Simulation summary

At the PBEsol level, a Ge substitutional on Ga in monoclinic Ca3Cu7Ga2 (C2/m) (1 in 6) shows a mean density of states in a window of roughly ±0.4 eV centred on EF of 0.468 states/eV per atom.
According to r2SCAN, an As substitutional on Sn in hexagonal Pt2SnSi2 (P63/mmc) (1 in 8) has a mean density of states in a window of roughly ±0.4 eV centred on EF of 0.303 states/eV per atom.
At the PBEsol level, Ir substituting for Ru (next to 4 Co, 4 Nb and 4 Ru) in TaNbRu3Co3 (P-4m2) (16.7% Ir) shows a mean density of states in a window of roughly ±0.4 eV centred on EF of 1.044 states/eV per atom.
According to AM05, a Rh substitutional on Al in NiAs-type aluminum phosphide (1 in 24) has a mean density of states in a window of roughly ±0.4 eV centred on EF of 0.176 states/eV per atom.
At the r2SCAN level, triclinic Fe8Pt6CoPd (P-1) (remark: doubtful: the cells may differ in a second way, such as a distortion that only some of them made, so their differences needn't come from the stated change) shows a mean density of states in a window of roughly ±0.4 eV centred on EF of 0.515 states/eV per atom, a spin polarization near the Fermi level of -55.29 % and a Fe4Pt3Co–Fe4Pt3Pd mixing energy (C2/m endmembers as reference) of -1.325 meV per atom.
According to r²SCAN+SOC, a neutral Sb monovacancy in tetragonal Pd7InSb2 (I4/mmm) (30-atom cell) has a mean density of states in a window of roughly ±0.4 eV centred on EF of 0.389 states/eV per atom.
At the SOGGA level, a neutral In antisite on the Cu site (site 1 of 4) in trigonal Cu8In3Sn (P3m1) (36-atom cell) shows a mean density of states in a window of roughly ±0.4 eV centred on EF of 0.270 states/eV per atom.
According to PBEsol, Pd5CuIn2 (Pbam) has a mean density of states in a window of roughly ±0.4 eV centred on EF of 0.435 states/eV per atom.
At the r²SCAN+rVV10 level, Al substituting for V (site 1 of 2) in TaWV2S8 (Pmm2) (1 in 4) shows a mean density of states in a window of roughly ±0.4 eV centred on EF of 0.321 states/eV per atom, a spin polarization near the Fermi level of 1.21 % and a largest local magnetic moment (spin contribution) of 1.333 Bohr magnetons.
According to HSEsol, monoclinic MoCrAsP3 (Cm) has a mean density of states in a window of roughly ±0.4 eV centred on EF of 0.148 states/eV per atom and a MoCrAs4–MoCrP4 mixing energy (Cm endmembers as reference) of 39.58 meV per atom.
According to HISS, hexagonal Sc10In3Sb3 (P-62m) has a mean density of states in a window of roughly ±0.4 eV centred on EF of 0.469 states/eV per atom.
According to r²SCAN+rVV10, a Ga substitutional on Si in tetragonal LaAu6Si2 (P4/mmm) (1 in 8) has a mean density of states in a window of roughly ±0.4 eV centred on EF of 0.325 states/eV per atom.
According to PBEsol, CaRh2P2 (I4/mmm) has a mean density of states in a window of roughly ±0.4 eV centred on EF of 0.514 states/eV per atom.
According to PBEsol, MoIr5Al4 (P4/mmm) (remark: doubtful) has a mean density of states in a window of roughly ±0.4 eV centred on EF of 0.285 states/eV per atom.
According to HSE06, O substituting for S in Ca2BiS (R-3m) (1 in 7) has a mean density of states in a window of roughly ±0.4 eV centred on EF of 0.162 states/eV per atom.
According to r²SCAN+rVV10, monoclinic Y2TiMnGa2B (Cm) has a mean density of states in a window of roughly ±0.4 eV centred on EF of 0.558 states/eV per atom, a spin polarization near the Fermi level of 0.11 %, a largest local magnetic moment (spin contribution) of 3.072 Bohr magnetons and an Y2Mn2Ga2B–Y2Ti2Ga2B mixing energy (C2/m endmembers as reference) of -100.3 meV per atom.
At the r2SCAN level, a neutral Pd antisite on the In site in tetragonal Zr3Pd2In (P4/mmm) (24-atom cell) shows a mean density of states in a window of roughly ±0.4 eV centred on EF of 0.976 states/eV per atom.
At the HISS level, LaNiO3 (R-3c) shows a mean density of states in a window of roughly ±0.4 eV centred on EF of 0.197 states/eV per atom.
At the LDA level, a Zn substitutional on Sn in tetragonal HfPd9Sn2 (P4/mmm) (1 in 4) shows a mean density of states in a window of roughly ±0.4 eV centred on EF of 0.479 states/eV per atom.
According to optB88-vdW, a neutral Ta monovacancy (next to 8 Ta) in triclinic Ta10Nb3 (P-1) (26-atom cell) has a mean density of states in a window of roughly ±0.4 eV centred on EF of 1.264 states/eV per atom.
At the PBEsol level, a Sr substitutional on Ti (next to 10 Pd and 4 Ti) in tetragonal Ti3Pd5 (P4/mmm) (1 in 12) shows a mean density of states in a window of roughly ±0.4 eV centred on EF of 0.787 states/eV per atom.
At the LDA level, a Te substitutional on As (6-fold site) in monoclinic WAs2 (tungsten diarsenide) (C2/m) (1 in 24) shows a mean density of states in a window of roughly ±0.4 eV centred on EF of 0.431 states/eV per atom.
At the PBEsol level, a neutral Zn monovacancy in orthorhombic Y4ZnGa3 (Pmm2) (32-atom cell) shows a mean density of states in a window of roughly ±0.4 eV centred on EF of 1.029 states/eV per atom.
According to r²SCAN+rVV10, a neutral Ni monovacancy in tetragonal VFe2Ni (P4/mmm) (32-atom cell) (remark: doubtful) has a mean density of states in a window of roughly ±0.4 eV centred on EF of 0.596 states/eV per atom, a spin polarization near the Fermi level of -82.56 %, a M_tot per cell of 22.21 Bohr magnetons and a largest local magnetic moment (spin contribution) of 2.507 Bohr magnetons.
At the WC level, RhPtCu2 (P4/mmm) shows a mean density of states in a window of roughly ±0.4 eV centred on EF of 1.369 states/eV per atom.
According to r2SCAN, a neutral Au antisite on the In site in cubic Au3In4 (I-43d) (28-atom cell) (remark: doubtful) has a mean density of states in a window of roughly ±0.4 eV centred on EF of 0.281 states/eV per atom.
At the PBEsol level, trigonal Ag3Al5 (P3m1) shows a mean density of states in a window of roughly ±0.4 eV centred on EF of 0.361 states/eV per atom.
At the PBEsol level, a neutral Te monovacancy (site 2 of 2) in rhombohedral Y8PtGe3Te4 (R-3m) (32-atom cell) shows a mean density of states in a window of roughly ±0.4 eV centred on EF of 0.501 states/eV per atom.
According to HSE06, a neutral Rh self-interstitial in trigonal CaRh2O6 (P-31m) (27-atom cell) has a mean density of states in a window of roughly ±0.4 eV centred on EF of 0.130 states/eV per atom, a spin polarization near the Fermi level of -99.89 %, a M_tot per cell of 9 Bohr magnetons and a largest local magnetic moment (spin contribution) of 0.901 Bohr magnetons.
At the r2SCAN level, Fe substituting for Co in Nb2CoNi3 (P63/mmc) (1 in 6) shows a mean density of states in a window of roughly ±0.4 eV centred on EF of 1.117 states/eV per atom, a spin polarization near the Fermi level of -6.44 % and a largest local magnetic moment (spin contribution) of 2.928 Bohr magnetons.
At the r²SCAN+D3(BJ)-ATM+SOC level, a neutral Ti antisite on the Ga site (site 1 of 2) in hexagonal TiGa6 (P63/mmc) (28-atom cell) (remark: doubtful: the average over energy may be far from the value at the Fermi level itself, and can even change the other way) shows a mean density of states in a window of roughly ±0.4 eV centred on EF of 0.374 states/eV per atom.
At the HSE06 level, neutral H at an interstitial site in rhombohedral PtAgBi2O6 (R3) (30-atom cell) (remark: doubtful: the average over energy may be far from the value at the Fermi level itself, and can even change the other way) shows a mean density of states in a window of roughly ±0.4 eV centred on EF of 0.234 states/eV per atom.